Calculations on p-type carriers in Ga2MgGeN4 (space group I-42m) with HSE06 + SOC yield a 900 K Seebeck coefficient when doped to 1e+18 carriers per cubic centimeter of 798 uV/K, a 900 K Seebeck coefficient when doped to 1e+19 carriers per cubic centimeter of 600 uV/K, a 900 K Seebeck coefficient when doped to 1e+20 carriers per cubic centimeter of 403 uV/K and a 900 K Seebeck coefficient when doped to 1e+21 carriers per cubic centimeter of 214 uV/K.
With r²SCAN + SOC, we obtain for electrons in KAuF6 (space group R-3m) a 900 K Seebeck coefficient when doped to 1e+18 carriers per cubic centimeter of -875 uV/K, a 900 K Seebeck coefficient when doped to 1e+19 carriers per cubic centimeter of -677 uV/K, a 900 K Seebeck coefficient when doped to 1e+20 carriers per cubic centimeter of -478 uV/K and a 900 K Seebeck coefficient when doped to 1e+21 carriers per cubic centimeter of -278 uV/K.
Calculations on conduction-band electrons in WLuO4Cl (space group P-1) with r²SCAN + SOC yield a 900 K Seebeck coefficient when doped to 1e+18 carriers per cubic centimeter of -733 uV/K, a 900 K Seebeck coefficient when doped to 1e+19 carriers per cubic centimeter of -534 uV/K, a 900 K Seebeck coefficient when doped to 1e+20 carriers per cubic centimeter of -338 uV/K and a 900 K Seebeck coefficient when doped to 1e+21 carriers per cubic centimeter of -158 uV/K.
With r²SCAN + SOC, we obtain for conduction-band electrons in ScHCl (space group R-3m) (remark: The undoped crystal's own electrons and holes change the coefficient by 10 μV/K or more up to 10²¹ per cm³ at 300 K, up to 10²¹ at 600 K and up to 10²¹ at 900 K, and the second set's often at heavier doping and lower temperature too. Those values hang on the overlap, and on giving electrons and holes the same relaxation time. r2SCAN can close a real gap. HSE06 gives these bands no gap) a 900 K Seebeck coefficient when doped to 1e+18 carriers per cubic centimeter of -40 uV/K, a 900 K Seebeck coefficient when doped to 1e+19 carriers per cubic centimeter of -41 uV/K, a 900 K Seebeck coefficient when doped to 1e+20 carriers per cubic centimeter of -43 uV/K and a 900 K Seebeck coefficient when doped to 1e+21 carriers per cubic centimeter of -56 uV/K.
Calculations on holes in NaMgF3 (space group Cmcm) with r²SCAN + SOC (remark: The holes are so heavy that they may hop rather than move in bands, which the calculation assumes) yield a 900 K Seebeck coefficient when doped to 1e+18 carriers per cubic centimeter of 933 uV/K, a 900 K Seebeck coefficient when doped to 1e+19 carriers per cubic centimeter of 735 uV/K, a 900 K Seebeck coefficient when doped to 1e+20 carriers per cubic centimeter of 537 uV/K and a 900 K Seebeck coefficient when doped to 1e+21 carriers per cubic centimeter of 339 uV/K.
Calculations on p-type carriers in platinum sesquisulfide (space group R-3m) with HSE06 + SOC yield a 900 K Seebeck coefficient when doped to 1e+18 carriers per cubic centimeter of 15 uV/K, a 900 K Seebeck coefficient when doped to 1e+19 carriers per cubic centimeter of 15 uV/K, a 900 K Seebeck coefficient when doped to 1e+20 carriers per cubic centimeter of 15 uV/K and a 900 K Seebeck coefficient when doped to 1e+21 carriers per cubic centimeter of 12 uV/K.
Calculations on electrons in Be2Sn2As3P (space group C2) with r²SCAN + SOC (remark: The undoped crystal's own electrons and holes change the coefficient by 10 μV/K or more up to 10¹⁸ per cm³ at 900 K, and the second set's often at heavier doping and lower temperature too. Those values hang on the gap, and on giving electrons and holes the same relaxation time. r2SCAN usually makes a gap too narrow. HSE06 gives these bands a gap of 1.26 eV) yield a 900 K Seebeck coefficient when doped to 1e+18 carriers per cubic centimeter of -564 uV/K, a 900 K Seebeck coefficient when doped to 1e+19 carriers per cubic centimeter of -430 uV/K, a 900 K Seebeck coefficient when doped to 1e+20 carriers per cubic centimeter of -248 uV/K and a 900 K Seebeck coefficient when doped to 1e+21 carriers per cubic centimeter of -132 uV/K.
Calculations on conduction-band electrons in Ga2TeSe2 (space group I41md) with r²SCAN + SOC yield a 900 K Seebeck coefficient when doped to 1e+18 carriers per cubic centimeter of -672 uV/K, a 900 K Seebeck coefficient when doped to 1e+19 carriers per cubic centimeter of -474 uV/K, a 900 K Seebeck coefficient when doped to 1e+20 carriers per cubic centimeter of -280 uV/K and a 900 K Seebeck coefficient when doped to 1e+21 carriers per cubic centimeter of -107 uV/K.
With r²SCAN + SOC, we obtain for conduction-band electrons in SrB4O6F2 (space group P-1) a 900 K Seebeck coefficient when doped to 1e+18 carriers per cubic centimeter of -582 uV/K, a 900 K Seebeck coefficient when doped to 1e+19 carriers per cubic centimeter of -385 uV/K, a 900 K Seebeck coefficient when doped to 1e+20 carriers per cubic centimeter of -197 uV/K and a 900 K Seebeck coefficient when doped to 1e+21 carriers per cubic centimeter of -57 uV/K.
Calculations on p-type carriers in AuLaBaSe2S (space group Cmcm) with HSE06 + SOC yield a 900 K Seebeck coefficient when doped to 1e+18 carriers per cubic centimeter of 665 uV/K, a 900 K Seebeck coefficient when doped to 1e+19 carriers per cubic centimeter of 468 uV/K, a 900 K Seebeck coefficient when doped to 1e+20 carriers per cubic centimeter of 282 uV/K and a 900 K Seebeck coefficient when doped to 1e+21 carriers per cubic centimeter of 142 uV/K.
With r²SCAN + SOC, we obtain for electrons in BiTa2O6F (space group Imma) a 900 K Seebeck coefficient when doped to 1e+18 carriers per cubic centimeter of -682 uV/K, a 900 K Seebeck coefficient when doped to 1e+19 carriers per cubic centimeter of -484 uV/K, a 900 K Seebeck coefficient when doped to 1e+20 carriers per cubic centimeter of -294 uV/K and a 900 K Seebeck coefficient when doped to 1e+21 carriers per cubic centimeter of -140 uV/K.
Calculations on holes in Zr2NiRuBi2 (space group I-42d) with HSE06 + SOC yield a 900 K Seebeck coefficient when doped to 1e+18 carriers per cubic centimeter of 92 uV/K, a 900 K Seebeck coefficient when doped to 1e+19 carriers per cubic centimeter of 440 uV/K, a 900 K Seebeck coefficient when doped to 1e+20 carriers per cubic centimeter of 308 uV/K and a 900 K Seebeck coefficient when doped to 1e+21 carriers per cubic centimeter of 158 uV/K.
With r²SCAN + SOC, we obtain for conduction-band electrons in AuRbI3 (space group C2/m) (remark: The undoped crystal's own electrons and holes change the coefficient by 10 μV/K or more up to 10¹⁸ per cm³ at 600 K and up to 10¹⁹ at 900 K, and the second set's often at heavier doping and lower temperature too. Those values hang on the gap, and on giving electrons and holes the same relaxation time. r2SCAN usually makes a gap too narrow. HSE06 gives these bands a gap of 0.79 eV) a 900 K Seebeck coefficient when doped to 1e+18 carriers per cubic centimeter of -213 uV/K, a 900 K Seebeck coefficient when doped to 1e+19 carriers per cubic centimeter of -280 uV/K, a 900 K Seebeck coefficient when doped to 1e+20 carriers per cubic centimeter of -181 uV/K and a 900 K Seebeck coefficient when doped to 1e+21 carriers per cubic centimeter of -54 uV/K.
Calculations on holes in Ag2TeF6 (space group P42/mnm) with r²SCAN + SOC yield a 900 K Seebeck coefficient when doped to 1e+18 carriers per cubic centimeter of 771 uV/K, a 900 K Seebeck coefficient when doped to 1e+19 carriers per cubic centimeter of 573 uV/K, a 900 K Seebeck coefficient when doped to 1e+20 carriers per cubic centimeter of 374 uV/K and a 900 K Seebeck coefficient when doped to 1e+21 carriers per cubic centimeter of 173 uV/K.
Calculations on conduction-band electrons in RhSeF (space group P3m1) with HSE06 + SOC yield a 900 K Seebeck coefficient when doped to 1e+18 carriers per cubic centimeter of -677 uV/K, a 900 K Seebeck coefficient when doped to 1e+19 carriers per cubic centimeter of -479 uV/K, a 900 K Seebeck coefficient when doped to 1e+20 carriers per cubic centimeter of -290 uV/K and a 900 K Seebeck coefficient when doped to 1e+21 carriers per cubic centimeter of -148 uV/K.
With HSE06 + SOC, we obtain for p-type carriers in GaMgAgTe3 (space group Cm) a 900 K Seebeck coefficient when doped to 1e+18 carriers per cubic centimeter of 582 uV/K, a 900 K Seebeck coefficient when doped to 1e+19 carriers per cubic centimeter of 435 uV/K, a 900 K Seebeck coefficient when doped to 1e+20 carriers per cubic centimeter of 241 uV/K and a 900 K Seebeck coefficient when doped to 1e+21 carriers per cubic centimeter of 73 uV/K.
With r²SCAN + SOC, we obtain for conduction-band electrons in Ga2InF9 (space group P321) a 900 K Seebeck coefficient when doped to 1e+18 carriers per cubic centimeter of -553 uV/K, a 900 K Seebeck coefficient when doped to 1e+19 carriers per cubic centimeter of -356 uV/K and a 900 K Seebeck coefficient when doped to 1e+20 carriers per cubic centimeter of -171 uV/K.
With r²SCAN + SOC, we obtain for conduction-band electrons in rubidium cadmium bromide (space group Pnma) a 900 K Seebeck coefficient when doped to 1e+18 carriers per cubic centimeter of -506 uV/K, a 900 K Seebeck coefficient when doped to 1e+19 carriers per cubic centimeter of -310 uV/K and a 900 K Seebeck coefficient when doped to 1e+20 carriers per cubic centimeter of -134 uV/K.
With r²SCAN + SOC, we obtain for conduction-band electrons in NaCl·2H2O (space group P21/c) a 900 K Seebeck coefficient when doped to 1e+18 carriers per cubic centimeter of -543 uV/K, a 900 K Seebeck coefficient when doped to 1e+19 carriers per cubic centimeter of -346 uV/K and a 900 K Seebeck coefficient when doped to 1e+20 carriers per cubic centimeter of -163 uV/K.
With HSE06 + SOC, we obtain for p-type carriers in molybdic oxide (space group R3c) a 900 K Seebeck coefficient when doped to 1e+18 carriers per cubic centimeter of 881 uV/K, a 900 K Seebeck coefficient when doped to 1e+19 carriers per cubic centimeter of 683 uV/K, a 900 K Seebeck coefficient when doped to 1e+20 carriers per cubic centimeter of 485 uV/K and a 900 K Seebeck coefficient when doped to 1e+21 carriers per cubic centimeter of 286 uV/K.
Calculations on conduction-band electrons in IrTaSi (space group Pnma) with r²SCAN + SOC (remark: The undoped crystal's own electrons and holes change the coefficient by 10 μV/K or more up to 10²¹ per cm³ at 300 K, up to 10²¹ at 600 K and up to 10²¹ at 900 K, and the second set's often at heavier doping and lower temperature too. Those values hang on the overlap, and on giving electrons and holes the same relaxation time. HSE06 gives these bands no gap) yield a 900 K Seebeck coefficient when doped to 1e+18 carriers per cubic centimeter of -5 uV/K, a 900 K Seebeck coefficient when doped to 1e+19 carriers per cubic centimeter of -5 uV/K, a 900 K Seebeck coefficient when doped to 1e+20 carriers per cubic centimeter of -6 uV/K and a 900 K Seebeck coefficient when doped to 1e+21 carriers per cubic centimeter of -12 uV/K.
Calculations on p-type carriers in PbCl2-type thorium(IV) sulfide (space group Pnma) with HSE06 + SOC yield a 900 K Seebeck coefficient when doped to 1e+18 carriers per cubic centimeter of 692 uV/K, a 900 K Seebeck coefficient when doped to 1e+19 carriers per cubic centimeter of 495 uV/K, a 900 K Seebeck coefficient when doped to 1e+20 carriers per cubic centimeter of 306 uV/K and a 900 K Seebeck coefficient when doped to 1e+21 carriers per cubic centimeter of 141 uV/K.
Calculations on conduction-band electrons in Zn2Cu3Ca4P5 (space group P63/mmc) with r²SCAN + SOC (remark: The undoped crystal's own electrons and holes change the coefficient by 10 μV/K or more up to 10¹⁹ per cm³ at 300 K, up to 10²⁰ at 600 K and up to 10²⁰ at 900 K, and the second set's often at heavier doping and lower temperature too. Those values, of which some even have their sign reversed, hang on the gap, and on giving electrons and holes the same relaxation time. r2SCAN usually makes a gap too narrow. HSE06 gives these bands a gap of 0.59 eV) yield a 900 K Seebeck coefficient when doped to 1e+18 carriers per cubic centimeter of 48 uV/K, a 900 K Seebeck coefficient when doped to 1e+19 carriers per cubic centimeter of 38 uV/K, a 900 K Seebeck coefficient when doped to 1e+20 carriers per cubic centimeter of -70 uV/K and a 900 K Seebeck coefficient when doped to 1e+21 carriers per cubic centimeter of -156 uV/K.
With r²SCAN + SOC, we obtain for holes in MgZnSe2 (space group P3m1) a 900 K Seebeck coefficient when doped to 1e+18 carriers per cubic centimeter of 723 uV/K, a 900 K Seebeck coefficient when doped to 1e+19 carriers per cubic centimeter of 525 uV/K, a 900 K Seebeck coefficient when doped to 1e+20 carriers per cubic centimeter of 329 uV/K and a 900 K Seebeck coefficient when doped to 1e+21 carriers per cubic centimeter of 154 uV/K.